At the ωB97M-V/SMD//B3LYP-D4 level, the transition state in the aqueous cleavage of the Ta-O bond of TaO(OH)2-OTaO(OH)2 (a cluster model of Ta2O5) by acid hydrolysis with H3O⁺ (2 further explicit waters, etchant at 1 mol/L, hydrolysis; at this point: Ta-O breaks) shows an IAO atomic charge at the Ta centre of 2.07 e and a leaving-oxygen IAO charge of -0.79 e.